First-principles data

Within r²SCAN+rVV10, polar orthorhombic ZrO₂ (space group 29) with a cation-site Te fraction of 6.25% (0 GPa, Zr₃₀Te₂O₆₄ quasirandom supercell, single configuration) (remark: not checked against measurements) is found to have a Hill bulk modulus of 203 GPa and a Hill shear modulus of 104 GPa.
Within DFT-PBEsol, Al–Ge co-doped polar o-phase ZrO₂ (Pca2_1) with Al on 6.25% and Ge on 3.12% of cation sites, compensated by vacancies on 1.56% of O sites (0 GPa, Zr₂₉Al₂GeO₆₃ quasirandom supercell, single configuration) (remark: not checked against measurements; the polar phase is strongly distorted) is found to have a Hill bulk modulus of 188 GPa and a Hill shear modulus of 70 GPa.
Within r²SCAN+rVV10, La–Si co-doped polar o-phase Hf₀.₅Zr₀.₅O₂ (Pca2_1) with La on 6.25% and Si on 3.12% of cation sites, compensated by vacancies on 1.56% of O sites (0 GPa, Zr₁₅Hf₁₄La₂SiO₆₃ quasirandom supercell, single configuration) (remark: not checked against measurements) is found to have a Hill bulk modulus of 198 GPa and a Hill shear modulus of 93 GPa.
Within DFT-PBEsol, polar orthorhombic HfO₂ doped with 6.25% Y (cation-site basis) with both compensating (1.56%) and uncompensated (3.12%) vacancies on the O sites (0 GPa, Hf₃₀Y₂O₆₁ quasirandom supercell, single configuration) (remark: not checked against measurements; an electronic state is unsure) is found to have a Hill bulk modulus of 205 GPa and a Hill shear modulus of 101 GPa.
polar orthorhombic (Pca21) HfO2 with Ce on 12.5% of the cation sites, with the dopants filling adjacent cation planes in turn, normal to the polar phase's b axis (stress-free, Hf28Ce4O64 cell) was studied in DFT (LDA) (remark: not checked against measurements), where its Hill bulk modulus equals 234 GPa and its Hill shear modulus equals 108 GPa.
Within r²SCAN+rVV10, P21/c HfO₂ with 3.12% of the cations replaced by Ba and 6.25% by Nb (0 GPa, Hf₂₉Nb₂BaO₆₄ quasirandom supercell, single configuration) (remark: not checked against measurements) is found to have a Hill bulk modulus of 176 GPa and a Hill shear modulus of 98 GPa.
Within r²SCAN+rVV10, tetragonal (P42/nmc) Hf0.5Zr0.5O2 with In on 12.5% of the cation sites and Ta on 12.5% of the cation sites (stress-free, one quasi-random Hf12Zr12In4Ta4O64 cell) (remark: not checked against measurements; the tetragonal cell is distorted, and is tetragonal only on average) is found to have a Hill bulk modulus of 170 GPa and a Hill shear modulus of 54 GPa.
Within r²SCAN+rVV10, tetragonal P42/nmc Hf₀.₅Zr₀.₅O₂ with Ce substituting 18.8% of the cations (0 GPa, Hf₁₃Zr₁₃Ce₆O₆₄ quasirandom supercell, single configuration) (remark: not checked against measurements; the tetragonal cell is distorted, and is tetragonal only on average) is found to have a Hill bulk modulus of 212 GPa and a Hill shear modulus of 71 GPa.